Computed values

Zr3Ru4In (R-3m)
functional: r²SCAN
formation energy: -0.63 eV atom⁻¹